Simulation summary

amorphous SiO2 with 4.1 OH per nm², reaction (O)2Zr(C5H5)(NMe2)* + H2O → (O)2Zr(C5H5)(OH)* + HNMe2 (co-reactant's ligand exchange; following O-H* + ZrCp(NMe2)3 → O-Zr(C5H5)(NMe2)2* + HNMe2 and then O-H* + O-Zr(C5H5)(NMe2)2* → (O)2Zr(C5H5)(NMe2)* + HNMe2; the grafted Zr is bonded to two O of the surface), 1.45 nm² cell; transition-state theory on HSE06-D3(BJ)//r2SCAN+rVV10 (remark: r2SCAN+rVV10 missed its lab check on barriers; a higher saddle may lie on the way; one patch of a glass that a learned potential made; the reference surface relaxed to a lower form); log10 of the rate constant of crossing the barrier in s⁻¹ (from the adsorbed state, 300 °C): 5.8; log10 of the rate constant of crossing the barrier in s⁻¹ (from the adsorbed state, 400 °C): 6.5
the reaction Ru(Me-amd)2(CO)2* → Ru(CH3NC(CH3)NCH2)(Me-amd)(CO)2* + H* on Ru(10-15) precovered with 5.9 Si per nm², 1.69 nm² cell, Me-amd: N,N'-dimethylacetamidinate; RPBE//rev-vdW-DF2; energy of the transition state relative to the gas-phase reactant: 1.07 eV
activated complex of the bimolecular gas-phase abstraction in which WO2Cl2 and SiCl3 react to form WO2Cl and SiCl4, along the doublet reaction coordinate; ωB97X-D3(BJ); magnitude of the imaginary frequency: 50 cm-1; W-Si distance (additional bond between the two reactants): 2.78 Å; W-Si Mayer bond order (additional bond between the two reactants): 0.42; total Hirshfeld charge on the first reactant's atoms: -0.13 e; net spin population on the first reactant's atoms: 0.67
polar Pca2₁ phase of HfO2 with 12.5 cat.% Y and compensating vacancies on 3.12% of O sites, the Y filling adjacent cation planes perpendicular to b in turn, unclamped Hf28Y4O62 supercell, homogeneous polarization inversion that interconverts the polar and nonpolar layers; HSE06 on r2SCAN+rVV10 geometries (remark: not checked against measurements); switching barrier: 56.0 meV per formula unit